Relaxed structures from a DFT study of Zn on Al's site at the Al core of the 30° Shockley partial in AlP (F-43m)

They can include metastable forms and reference structures, such as a clean host or a free molecule. Learned potentials proposed many of the starting structures, and made any amorphous part.

The defect in the dipole's cell (Al287P288Zn, charge +1), relaxed in r2SCAN:
576
Lattice="20.7067 -18.9869 0.9243 19.6401 18.9869 -0.847 0 0 15.4947" pbc="T T T"
P 12.064 9.079 -0.36
Al 27.742 9.869 -0.302
P 16.598 5.922 -0.196
P 23.321 5.913 -0.162
Al 18.84 6.704 -0.163
Al 25.548 6.704 -0.217
P 18.813 9.074 -0.182
P 25.518 9.071 -0.225
Al 14.317 9.861 -0.247
Al 21.051 9.859 -0.176
P 14.342 12.239 -0.228
Al 16.592 13.026 -0.155
Al 23.284 13.017 -0.176
P 21.161 2.753 -0.079
Al 23.387 3.545 -0.102
Al 16.666 3.555 -0.128
P 21.052 12.23 -0.147
P 16.654 15.401 -0.073
P 23.306 15.389 -0.105
Al 18.907 16.204 -0.051
Al 14.693 0.402 0.042
Al 21.287 0.386 0.044
P 12.531 -0.446 0.127
P 19.058 -0.4 0.054
Al 19.193 -2.768 0.165
Al 25.955 -2.767 0.235
Al 12.555 -2.82 0.272
P 28.296 -6.708 0.376
Al 10.359 -6.079 0.447
P 30.566 -3.474 0.375
Al 30.539 -5.874 0.465
P 10.395 -3.754 0.451
P 8.101 -6.763 0.571
Al 5.88 -2.795 0.679
Al 32.851 -2.754 0.756
P 5.929 -0.412 0.812
Al 3.772 0.427 0.915
P 39.803 -0.407 1.019
P 33.097 -0.41 1.071
Al 37.585 0.396 1.074
P 4.086 2.782 1.154
Al 6.362 3.55 1.222
P 6.418 5.922 1.324
Al 33.337 3.646 1.386
P 33.365 6 1.442
Zn 31.115 0.642 1.502
Al 8.68 6.682 1.501
P 9.251 -0.594 1.61
P 11.029 2.713 1.608
P 31.129 2.927 1.591
Al 28.886 6.759 1.605
P 28.871 9.116 1.621
Al 10.94 9.891 1.556
Al 13.269 3.545 1.724
P 13.214 5.916 1.65
P 26.673 5.934 1.716
Al 15.462 6.704 1.728
P 15.446 9.077 1.702
Al 24.4 9.857 1.719
P 24.395 12.226 1.745
P 17.796 2.759 1.83
P 24.508 2.755 1.842
Al 20.03 3.546 1.844
Al 26.717 3.566 1.765
P 19.964 5.915 1.781
Al 22.198 6.702 1.772
P 22.169 9.071 1.757
Al 17.692 9.861 1.753
P 17.707 12.235 1.782
Al 19.948 13.025 1.8
P 20 15.399 1.878
Al 22.237 16.204 1.858
P 15.722 -0.399 2.031
P 22.435 -0.407 1.986
P 29.128 -0.392 1.992
Al 11.357 0.384 1.981
Al 17.944 0.394 1.988
Al 24.658 0.387 1.964
P 18.095 -16.216 2.113
Al 20.33 -15.415 2.079
P 20.332 -3.558 2.109
Al 15.852 -2.768 2.135
Al 22.566 -2.774 2.116
P 20.393 -13.043 2.161
Al 22.634 -12.254 2.171
Al 15.953 -12.222 2.214
P 15.948 -9.858 2.245
P 22.657 -9.881 2.201
Al 18.18 -9.078 2.201
Al 24.901 -9.097 2.246
P 18.155 -6.71 2.188
P 24.896 -6.722 2.222
Al 20.39 -5.927 2.173
P 13.634 -3.571 2.23
P 27.11 -3.558 2.206
Al 13.676 -5.942 2.267
Al 27.141 -5.932 2.29
Al 9.223 -2.899 2.302
Al 29.352 -2.735 2.252
P 29.407 -9.915 2.385
Al 11.469 -9.106 2.374
P 11.455 -6.745 2.408
P 31.664 -6.704 2.431
Al 6.98 -5.98 2.516
Al 33.924 -5.947 2.625
P 6.997 -3.615 2.566
Al 7.241 0.395 2.621
P 33.973 -3.569 2.703
Al 36.242 -2.785 2.791
P 2.746 -0.407 2.863
Al 0.536 0.404 2.914
P 36.428 -0.408 2.988
Al 34.227 0.425 3.001
P 7.543 2.716 3.143
P 34.402 2.788 3.295
Al 32.245 6.75 3.4
Al 9.825 3.459 3.481
Al 29.994 3.664 3.509
P 9.818 5.853 3.465
P 30.002 6.01 3.537
P 12.064 9.076 3.515
Al 12.063 6.688 3.566
P 25.523 9.084 3.647
Al 14.315 9.864 3.628
Al 27.748 9.887 3.566
P 14.335 12.244 3.648
P 14.405 2.752 3.7
P 27.825 2.785 3.713
Al 16.655 3.542 3.75
P 16.593 5.913 3.679
P 23.323 5.919 3.709
Al 18.836 6.7 3.712
Al 25.547 6.717 3.654
P 18.815 9.072 3.692
Al 21.054 9.861 3.698
P 21.065 12.235 3.726
Al 16.587 13.025 3.718
Al 23.3 13.028 3.697
P 21.161 2.755 3.79
Al 23.382 3.55 3.768
P 16.641 15.401 3.8
P 23.356 15.406 3.766
Al 18.891 16.201 3.823
P 19.088 -0.405 3.918
P 25.761 -0.409 3.937
Al 14.538 0.392 3.935
Al 21.303 0.388 3.906
Al 27.956 0.422 3.853
P 21.432 -16.211 4.012
Al 23.68 -15.415 4.023
Al 19.204 -2.772 4.037
P 12.278 -0.41 4.047
Al 16.994 -15.409 4.062
P 17.044 -13.036 4.139
P 23.75 -13.043 4.111
Al 19.279 -12.247 4.105
P 19.291 -9.874 4.136
Al 21.53 -9.089 4.135
P 21.514 -6.717 4.119
Al 17.034 -5.932 4.127
Al 23.756 -5.936 4.145
P 16.98 -3.564 4.067
P 23.704 -3.564 4.075
Al 25.944 -2.777 4.109
Al 26 -12.261 4.177
P 26.032 -9.883 4.196
Al 14.828 -9.089 4.193
P 14.806 -6.724 4.188
Al 12.492 -2.775 4.151
P 12.601 -9.884 4.28
Al 28.282 -9.099 4.299
P 28.291 -6.71 4.252
Al 10.305 -5.917 4.328
Al 30.538 -5.891 4.342
P 10.257 -3.511 4.34
P 30.554 -3.488 4.255
P 8.094 -6.736 4.442
Al 5.957 -2.792 4.547
Al 32.831 -2.782 4.633
P 6.224 -0.416 4.638
Al 3.959 0.394 4.761
P 33.079 -0.397 4.947
P 39.736 -0.408 4.894
Al 37.526 0.404 4.949
P 4.119 2.763 5.019
Al 6.382 3.539 5.078
P 6.427 5.915 5.187
Al 33.36 3.632 5.266
P 33.354 5.986 5.327
Al 31.087 0.644 5.428
Al 8.684 6.681 5.368
Al 10.941 9.889 5.43
P 10.985 2.683 5.508
P 31.111 2.934 5.463
P 13.203 5.897 5.528
Al 28.874 6.77 5.481
P 28.867 9.124 5.488
Al 13.246 3.52 5.608
Al 26.698 3.574 5.642
P 26.663 5.939 5.589
Al 15.454 6.694 5.602
Al 22.199 6.699 5.646
P 15.444 9.07 5.573
P 22.169 9.068 5.631
Al 17.69 9.858 5.625
Al 24.399 9.853 5.594
P 24.391 12.22 5.624
P 17.802 2.758 5.701
P 24.493 2.757 5.714
Al 20.035 3.545 5.718
P 19.966 5.913 5.655
P 17.708 12.232 5.651
Al 19.95 13.025 5.668
P 20.005 15.4 5.739
Al 22.242 16.208 5.715
P 15.739 -0.406 5.842
P 29.09 -0.4 5.848
Al 17.956 0.393 5.831
Al 24.613 0.39 5.845
P 22.403 -0.412 5.864
P 18.079 -16.212 5.989
Al 20.319 -15.413 5.955
P 20.387 -13.041 6.035
Al 22.628 -12.248 6.046
P 20.325 -3.562 5.989
Al 15.852 -2.774 5.991
Al 22.557 -2.778 5.993
Al 15.946 -12.23 6.092
P 15.941 -9.865 6.125
P 22.654 -9.876 6.075
Al 18.175 -9.083 6.079
Al 24.9 -9.095 6.122
P 18.15 -6.714 6.068
P 24.895 -6.719 6.096
Al 13.679 -5.948 6.124
Al 20.384 -5.932 6.051
P 13.636 -3.58 6.062
P 27.107 -3.551 6.083
Al 29.358 -2.767 6.145
Al 11.237 0.373 6.066
Al 11.468 -9.11 6.215
P 11.456 -6.752 6.211
Al 27.141 -5.932 6.168
P 29.408 -9.916 6.256
P 31.664 -6.705 6.309
Al 6.976 -5.991 6.403
Al 9.196 -2.893 6.404
Al 33.92 -5.936 6.501
P 6.975 -3.63 6.479
P 33.961 -3.55 6.588
Al 36.237 -2.783 6.668
P 2.766 -0.399 6.663
Al 0.547 0.404 6.737
Al 7.119 0.417 6.71
P 36.393 -0.406 6.87
Al 34.186 0.427 6.977
P 7.505 2.752 7.039
P 9.206 -0.585 7.082
P 34.39 2.789 7.19
P 9.811 5.867 7.341
Al 32.233 6.766 7.284
Al 9.802 3.478 7.369
Al 29.974 3.667 7.432
P 29.993 6.016 7.4
Al 12.06 6.691 7.44
P 12.065 9.078 7.389
Al 27.74 9.87 7.442
Al 25.544 6.707 7.537
P 25.517 9.073 7.523
Al 14.317 9.865 7.497
P 14.341 12.245 7.514
P 14.431 2.756 7.57
P 27.806 2.785 7.578
Al 16.668 3.554 7.62
P 16.6 5.92 7.551
P 23.319 5.913 7.587
Al 18.841 6.703 7.585
P 18.814 9.073 7.565
Al 21.052 9.858 7.572
P 21.054 12.229 7.6
Al 16.593 13.027 7.588
Al 23.285 13.016 7.572
P 23.307 15.388 7.641
Al 27.923 0.427 7.744
P 21.158 2.752 7.67
Al 23.382 3.545 7.653
P 16.655 15.402 7.666
Al 18.907 16.205 7.691
P 19.054 -0.402 7.8
P 25.733 -0.409 7.788
Al 14.696 0.401 7.79
Al 21.281 0.384 7.79
P 21.437 -16.212 7.875
Al 16.985 -15.411 7.944
Al 23.687 -15.417 7.883
P 16.961 -3.557 7.942
P 23.7 -3.566 7.948
Al 19.19 -2.77 7.912
P 12.533 -0.446 7.875
P 17.039 -13.039 8.016
P 23.753 -13.045 7.976
Al 26.006 -12.27 8.044
Al 19.275 -12.249 7.981
P 19.291 -9.878 8.01
Al 21.529 -9.092 8.01
P 21.513 -6.721 7.993
Al 17.022 -5.928 8.002
Al 23.754 -5.938 8.02
Al 12.556 -2.82 8.02
Al 25.937 -2.772 7.989
P 26.033 -9.89 8.067
Al 14.817 -9.082 8.07
P 14.79 -6.714 8.065
P 28.291 -6.713 8.127
P 30.558 -3.489 8.137
P 12.582 -9.857 8.155
Al 28.283 -9.103 8.172
Al 10.359 -6.079 8.194
Al 30.538 -5.889 8.218
P 10.396 -3.754 8.199
P 8.1 -6.762 8.316
Al 5.881 -2.795 8.425
Al 32.829 -2.727 8.527
P 5.931 -0.412 8.557
P 39.789 -0.404 8.75
Al 3.774 0.427 8.659
Al 37.568 0.398 8.804
P 32.974 -0.357 8.864
P 4.088 2.782 8.901
Al 6.363 3.55 8.969
P 6.419 5.922 9.072
Al 33.31 3.625 9.156
P 33.351 5.983 9.197
Al 8.68 6.682 9.249
P 31.082 2.923 9.325
Al 10.941 9.891 9.305
P 9.252 -0.594 9.358
P 11.029 2.713 9.356
P 13.214 5.915 9.398
Al 28.878 6.768 9.36
P 15.447 9.077 9.445
P 28.868 9.123 9.366
Al 13.27 3.544 9.472
Al 26.722 3.56 9.542
P 19.965 5.914 9.531
P 26.67 5.93 9.467
Al 15.463 6.704 9.474
Al 22.199 6.701 9.524
P 22.17 9.07 9.506
Al 17.692 9.862 9.499
Al 24.401 9.857 9.469
P 17.707 12.236 9.526
P 24.395 12.226 9.494
Al 19.948 13.027 9.545
P 17.798 2.758 9.58
P 24.507 2.756 9.595
Al 20.033 3.545 9.596
P 20 15.4 9.621
Al 22.237 16.204 9.603
P 22.417 -0.41 9.737
P 28.999 -0.424 9.653
Al 11.358 0.383 9.729
Al 17.947 0.394 9.739
Al 24.634 0.388 9.727
Al 20.324 -15.416 9.824
P 15.724 -0.399 9.78
P 18.087 -16.216 9.858
P 20.389 -13.045 9.907
Al 22.631 -12.257 9.918
P 22.653 -9.884 9.949
P 18.151 -6.715 9.936
Al 20.385 -5.931 9.922
P 20.326 -3.562 9.857
Al 15.852 -2.768 9.883
Al 22.559 -2.777 9.867
Al 31.055 0.649 9.931
Al 15.94 -12.232 9.966
P 15.941 -9.866 9.993
Al 18.174 -9.084 9.95
Al 24.898 -9.1 9.994
P 24.89 -6.727 9.969
Al 13.676 -5.942 10.015
Al 27.134 -5.938 10.041
P 13.634 -3.571 9.978
P 27.091 -3.565 9.957
Al 9.224 -2.899 10.049
Al 29.329 -2.747 10.003
P 29.408 -9.915 10.133
Al 11.468 -9.105 10.124
P 11.454 -6.745 10.155
P 31.667 -6.703 10.182
Al 6.981 -5.98 10.264
P 6.997 -3.615 10.313
Al 33.927 -5.94 10.367
P 33.981 -3.562 10.442
Al 7.24 0.394 10.368
Al 36.252 -2.782 10.535
P 2.745 -0.406 10.603
Al 0.534 0.404 10.648
P 36.456 -0.412 10.72
Al 34.24 0.375 10.799
P 7.543 2.715 10.89
P 34.391 2.761 11.048
Al 9.824 3.459 11.229
P 9.818 5.853 11.213
Al 32.24 6.753 11.158
Al 30.031 3.684 11.308
P 29.994 6.032 11.284
Al 12.063 6.688 11.314
P 12.065 9.076 11.263
Al 27.749 9.887 11.316
P 14.406 2.752 11.447
P 16.593 5.914 11.426
Al 25.552 6.713 11.409
P 18.815 9.074 11.439
P 25.525 9.082 11.396
Al 14.316 9.863 11.371
Al 21.053 9.863 11.446
P 14.338 12.24 11.388
Al 23.299 13.03 11.445
P 21.166 2.755 11.543
P 27.857 2.759 11.461
Al 16.655 3.543 11.497
Al 23.39 3.547 11.526
P 23.326 5.917 11.46
Al 18.836 6.701 11.46
P 21.064 12.237 11.473
Al 16.588 13.026 11.464
P 16.645 15.399 11.545
P 23.354 15.408 11.513
Al 27.968 0.375 11.632
Al 18.893 16.202 11.568
P 19.091 -0.404 11.672
P 25.749 -0.409 11.685
Al 14.539 0.392 11.683
Al 21.308 0.388 11.666
P 21.432 -16.21 11.754
Al 16.975 -15.418 11.81
Al 23.68 -15.414 11.768
P 16.98 -3.563 11.815
P 23.699 -3.567 11.823
Al 19.205 -2.772 11.787
P 12.279 -0.409 11.795
P 17.04 -13.043 11.886
P 23.751 -13.043 11.857
Al 19.275 -12.25 11.852
Al 26.001 -12.259 11.924
P 19.289 -9.877 11.884
P 26.034 -9.881 11.943
Al 14.828 -9.088 11.943
Al 21.528 -9.091 11.882
P 14.807 -6.723 11.935
P 21.512 -6.719 11.866
Al 17.034 -5.931 11.875
Al 23.754 -5.937 11.894
Al 12.492 -2.775 11.898
Al 25.937 -2.772 11.865
P 12.602 -9.881 12.028
Al 28.285 -9.094 12.046
P 28.298 -6.704 11.998
P 30.573 -3.464 11.993
Al 10.305 -5.916 12.076
Al 30.543 -5.869 12.086
P 10.257 -3.51 12.087
P 8.094 -6.735 12.19
Al 5.955 -2.792 12.295
Al 32.87 -2.755 12.387
P 6.221 -0.416 12.385
Al 3.954 0.394 12.507
Al 31.134 0.648 12.541
P 39.758 -0.409 12.634
Al 37.552 0.402 12.686
P 33.208 -0.427 12.77
P 4.117 2.764 12.766
Al 6.381 3.539 12.825
P 6.427 5.915 12.934
Al 33.344 3.628 13.018
P 33.364 5.987 13.073
Al 8.684 6.682 13.115
P 31.136 2.907 13.22
Al 28.879 6.772 13.234
P 28.868 9.127 13.24
Al 10.94 9.895 13.176
P 10.984 2.683 13.256
P 13.202 5.897 13.276
P 26.673 5.927 13.337
Al 15.454 6.695 13.348
P 15.443 9.07 13.319
Al 24.399 9.854 13.341
P 17.802 2.759 13.449
Al 13.245 3.52 13.355
Al 26.732 3.554 13.389
P 19.966 5.915 13.402
Al 22.2 6.7 13.394
P 22.168 9.069 13.379
Al 17.689 9.859 13.372
P 17.707 12.234 13.399
P 24.39 12.221 13.371
Al 19.948 13.027 13.416
P 24.514 2.755 13.467
Al 20.035 3.546 13.466
P 20.002 15.402 13.489
Al 22.24 16.209 13.464
P 15.74 -0.405 13.591
P 22.423 -0.408 13.624
P 29.204 -0.348 13.57
Al 17.956 0.394 13.581
Al 24.643 0.388 13.61
P 18.082 -16.212 13.729
Al 20.318 -15.412 13.699
P 20.328 -3.559 13.738
Al 15.853 -2.773 13.739
Al 22.562 -2.775 13.744
P 20.39 -13.04 13.78
Al 15.949 -12.227 13.839
Al 22.63 -12.246 13.792
P 22.657 -9.874 13.822
Al 18.178 -9.081 13.826
P 18.153 -6.712 13.816
P 24.902 -6.714 13.842
Al 20.387 -5.929 13.799
P 13.636 -3.579 13.809
P 27.125 -3.54 13.824
Al 11.235 0.373 13.813
P 15.946 -9.862 13.873
Al 24.903 -9.09 13.869
Al 13.68 -5.947 13.871
Al 27.148 -5.918 13.912
Al 29.37 -2.702 13.868
P 29.409 -9.915 14.003
Al 11.468 -9.108 13.963
P 11.457 -6.749 13.959
P 31.665 -6.7 14.052
Al 6.976 -5.991 14.152
Al 33.927 -5.95 14.246
P 6.974 -3.63 14.227
Al 9.195 -2.893 14.151
P 33.983 -3.58 14.327
Al 36.248 -2.781 14.416
P 2.767 -0.399 14.413
Al 0.548 0.404 14.488
Al 7.115 0.416 14.457
P 36.473 -0.412 14.623
Al 34.275 0.414 14.71
P 9.204 -0.584 14.829
P 7.503 2.752 14.786
P 34.413 2.787 14.93
Al 32.239 6.771 15.023
Al 9.8 3.478 15.116
P 9.81 5.867 15.088
P 30.005 6.009 15.148
Al 30.024 3.653 15.167
Al 12.059 6.692 15.187
P 14.429 2.756 15.317
P 27.845 2.78 15.334
P 25.811 -0.399 15.546
Al 28.035 0.417 15.492
P 21.437 -16.211 15.621
Al 23.687 -15.416 15.63
Al 16.994 -15.409 15.689
P 23.753 -13.044 15.723
Al 19.282 -12.245 15.727
P 21.52 -6.715 15.74
Al 17.024 -5.925 15.75
P 16.963 -3.555 15.69
P 23.714 -3.559 15.694
P 17.05 -13.036 15.761
Al 26.006 -12.268 15.791
P 19.297 -9.873 15.758
P 26.035 -9.888 15.814
Al 14.82 -9.079 15.816
Al 21.534 -9.087 15.757
P 14.793 -6.711 15.812
Al 23.761 -5.931 15.765
P 12.585 -9.852 15.901
Al 28.284 -9.098 15.918
